optB86b-vdW on r2SCAN geometries predicts that Y impurity in RuSi (Pm-3m, #221) (rich limits set by the pure elements or spontaneous vacancies, ignoring other compounds) (remark: the same calculation in r2SCAN missed its lab check) has an equilibrium activation energy of diffusion by Si vacancies, from its most stable site (Ru-rich) of 2.39 eV and an equilibrium activation energy of diffusion by Si vacancies, from its most stable site (Si-rich) of 2.99 eV.